DFT results

Calculations on barium tin oxide (BaSn₂O₃) (C2/c, No. 15) (under an applied pressure of 2 GPa) with evGW0@PBEsol yield a photon energy at which the absorption coefficient reaches 10 μm⁻¹ of 2.686 eV, a reflectance R at λ = 589 nm of 18.88 %, a real refractive index (589 nm) of 2.537, an optical extinction coefficient at a wavelength of 589 nm of 0.000, a real refractive index (193 nm) of 1.886 and an optical extinction coefficient at a wavelength of 193 nm of 1.052.
Calculations on KCO2H (Cmcm) (+2% biaxial strain in the (100) plane, other dimensions held) with r2SCAN meta-GGA yield a photon energy at which the absorption coefficient reaches 10 μm⁻¹ of 6.016 eV, a reflectance R at λ = 589 nm of 4.575 %, a real refractive index (589 nm) of 1.544, an optical extinction coefficient at a wavelength of 589 nm of 0.000, a real refractive index (193 nm) of 1.993 and an optical extinction coefficient at a wavelength of 193 nm of 0.653.
With B3PW91, we obtain for Ca2 O8 Si3 (C2/m, No. 12) (under biaxial strain of +1% in the (001) plane, other dimensions fixed) a photon energy at which the absorption coefficient reaches 10 μm⁻¹ of 8.000 eV, a reflectance R at λ = 589 nm of 6.702 %, a real refractive index (589 nm) of 1.699, an optical extinction coefficient at a wavelength of 589 nm of 0.000, a real refractive index (193 nm) of 1.869 and an optical extinction coefficient at a wavelength of 193 nm of 0.000.
With HISS, we obtain for yttrium(III) selenide (P3̄m1, No. 164) (shear strain of +2.25% between the [11̄00] and [0001] directions) a photon energy at which the absorption coefficient reaches 10 μm⁻¹ of 3.050 eV, a reflectance R at λ = 589 nm of 25.59 %, a real refractive index (589 nm) of 3.047, an optical extinction coefficient at a wavelength of 589 nm of 0.000, a real refractive index (193 nm) of 2.232 and an optical extinction coefficient at a wavelength of 193 nm of 2.133.